Simulation summary

We ran optB88-vdW on tetragonal AgTaHf [P4/nmm] and found that its density of states within about 0.2 eV of the Fermi level is 0.837 states/eV per atom.
When trigonal GaAlCu₂O₄ [P-3m1] (1 + 1 superlattice) is calculated with DFT-r2SCAN, the density is 5.724 g/cm³, the mean distance to the nearest neighbour is 1.882 Å, the lattice constant a is 2.908 Å, the lattice constant c is 11.40 Å, the mean distance from Al to its 6 nearest neighbours is 1.926 Å and the mean distance from Ga to its 6 nearest neighbours is 1.972 Å.